{"compound": "gas-phase dissociative electron attachment e⁻ + SnH3(OMe) → SnH3 + OCH3⁻", "method": "B2GP-PLYP-D3(BJ)//ωB97X-D3(BJ)", "remark": "not checked against measurements", "thermochemical threshold E_th(0 K) [eV]": 1.81}
{"compound": "gas-phase dissociative ionization e⁻ + Rh(NH2)(chd) → Rh(NH2)⁺ + chd + 2 e⁻", "system": "chd: 1,3-cyclohexadiene", "method": "B2GP-PLYP-D3(BJ)//ωB97X-D3(BJ)", "remark": "not checked against measurements", "thermochemical threshold E_th(0 K) [eV]": 10.95}
{"compound": "reaction GeClI3(g) + e⁻ → GeClI2(g) + I⁻(g)", "method": "B2GP-PLYP-D3(BJ)//ωB97X-D3(BJ)", "remark": "not checked against measurements", "thermochemical threshold E_th(0 K) [eV]": -0.52}
{"compound": "reaction TeH(CF3)(g) + e⁻ → Te(CF3)⁺(g) + H⁻(g) + e⁻", "method": "r2SCAN-D4//ωB97X-D3(BJ)", "remark": "not checked against measurements", "thermochemical threshold E_th(0 K) [eV]": 11.18}
{"compound": "the gas-phase ion-pair formation e⁻ + SiH3(OiPr) → SiH3⁻ + OiPr⁺ (rearranged) + e⁻", "method": "CCSD(T)//ωB97X-D3(BJ)", "remark": "not checked against measurements", "thermochemical threshold E_th(0 K) [eV]": 9.09}
{"compound": "dissociative electron attachment to gas-phase SnFI2 yielding SnFI⁻ + I", "method": "PBE0-D3(BJ)//ωB97X-D3(BJ)", "remark": "not checked against measurements", "thermochemical threshold E_th(0 K) [eV]": -0.61}
{"compound": "the gas-phase dissociative ionization e⁻ + Zn(iPr)2 → Zn(iPr) + iPr⁺ + 2 e⁻", "method": "ωB97M-V//ωB97X-D3(BJ)", "remark": "not checked against measurements", "thermochemical threshold E_th(0 K) [eV]": 9.76}
{"compound": "gas-phase dissociative electron attachment e⁻ + ZnMe(NC4H8) → ZnMe + NC4H8⁻", "system": "ligand: pyrrolidino", "method": "B2GP-PLYP-D3(BJ)//ωB97X-D3(BJ)", "remark": "not checked against measurements", "thermochemical threshold E_th(0 K) [eV]": 2.43}
{"compound": "gas-phase dissociative ionization e⁻ + AlCl3(py) → AlCl2(py)⁺ + Cl + 2 e⁻", "system": "py: pyridine", "method": "B2GP-PLYP-D3(BJ)//ωB97X-D3(BJ)", "remark": "not checked against measurements", "thermochemical threshold E_th(0 K) [eV]": 10.77}
{"compound": "the gas-phase ion-pair formation e⁻ + Rh(C5Me5)(cod) → Rh(C5Me5)⁻ + cod⁺ + e⁻", "system": "cod: 1,5-cyclooctadiene", "method": "PBE0-D3(BJ)//ωB97X-D3(BJ)", "remark": "not checked against measurements; the double hybrid and the other functionals disagree", "thermochemical threshold E_th(0 K) [eV]": 11.57}
{"compound": "gas-phase dissociative ionization e⁻ + HtBu-amd → (CH3)2CNC(CH3)NHC(CH3)3 + CH3⁺ + 2 e⁻", "system": "parent molecule: N,N'-di-tert-butylacetamidine", "method": "PBE0-D3(BJ)//ωB97X-D3(BJ)", "thermochemical threshold E_th(0 K) [eV]": 12.91}
{"compound": "dissociative electron capture by gaseous TaCl5(NH3) to form the TaCl5⁻ anion and neutral NH3", "method": "ωB97M-V//ωB97X-D3(BJ)", "remark": "not checked against measurements", "thermochemical threshold E_th(0 K) [eV]": -1.52}
{"compound": "gas-phase negative-ion formation process TeBr + e⁻ → Br⁻ + Te", "method": "B2GP-PLYP-D3(BJ)//ωB97X-D3(BJ)", "remark": "not checked against measurements", "thermochemical threshold E_th(0 K) [eV]": -1.06}
{"compound": "gas-phase ion-pair formation e⁻ + RuCpMe → RuMe⁺ + Cp⁻ + e⁻", "method": "PBE0-D3(BJ)//ωB97X-D3(BJ)", "remark": "not checked against measurements; a ground state's spin is unsure", "thermochemical threshold E_th(0 K) [eV]": 9.46}
{"compound": "electron-induced ion-pair dissociation of gaseous Mo(CO)(N2) into N2⁺ and Mo(CO)⁻", "method": "CCSD(T)//ωB97X-D3(BJ)", "remark": "not checked against measurements; a ground state's spin is unsure", "thermochemical threshold E_th(0 K) [eV]": 15.22}
{"compound": "dissociative ionization of gas-phase Mg(SiH3)Cl by electron impact to give Mg(SiH3)⁺ + Cl + 2e⁻", "method": "ωB97M-V//ωB97X-D3(BJ)", "remark": "not checked against measurements", "thermochemical threshold E_th(0 K) [eV]": 11.27}
{"compound": "the gas-phase dissociative ionization e⁻ + SeF2 → SeF⁺ + F + 2 e⁻", "method": "PBE0-D3(BJ)//ωB97X-D3(BJ)", "remark": "not checked against measurements", "thermochemical threshold E_th(0 K) [eV]": 13.24}
{"compound": "gas-phase ion-pair formation e⁻ + MoO(NMe2)2 → Mo(NMe2)2⁺ + O⁻ + e⁻", "method": "r2SCAN-D4//ωB97X-D3(BJ)", "remark": "not checked against measurements", "thermochemical threshold E_th(0 K) [eV]": 10.99}
{"compound": "reaction GeHBr2(g) + e⁻ → GeHBr⁺(g) + Br⁻(g) + e⁻", "method": "CCSD(T)//ωB97X-D3(BJ)", "remark": "not checked against measurements", "thermochemical threshold E_th(0 K) [eV]": 7.93}
{"compound": "gas-phase dissociative ionization e⁻ + WCp(CO)(NO) → W(CO)(NO)⁺ + Cp + 2 e⁻", "method": "PBE0-D3(BJ)//ωB97X-D3(BJ)", "remark": "not checked against measurements; the double hybrid and the other functionals disagree; a ground state's spin is unsure", "thermochemical threshold E_th(0 K) [eV]": 12.40}
{"compound": "gas-phase dissociative ionization e⁻ + Hf(NEtMe)3 → Hf(NEtMe)2 + NEtMe⁺ (rearranged) + 2 e⁻", "method": "B2GP-PLYP-D3(BJ)//ωB97X-D3(BJ)", "remark": "not checked against measurements", "thermochemical threshold E_th(0 K) [eV]": 9.05}
{"compound": "gas-phase dissociative ionization e⁻ + Mo(C2Me2)(CO)4 → Mo(C2Me2)(CO)3⁺ + CO + 2 e⁻", "system": "C2Me2: 2-butyne", "method": "B2GP-PLYP-D3(BJ)//ωB97X-D3(BJ)", "remark": "not checked against measurements", "thermochemical threshold E_th(0 K) [eV]": 9.02}
{"compound": "gas-phase dissociative ionization e⁻ + SnMeEt → SnMe⁺ + C2H5 + 2 e⁻", "method": "r2SCAN-D4//ωB97X-D3(BJ)", "remark": "not checked against measurements", "thermochemical threshold E_th(0 K) [eV]": 8.81}
{"compound": "reaction HfHF2(g) + e⁻ → HfHF(g) + F⁻(g)", "method": "PBE0-D3(BJ)//ωB97X-D3(BJ)", "remark": "not checked against measurements", "thermochemical threshold E_th(0 K) [eV]": 3.75}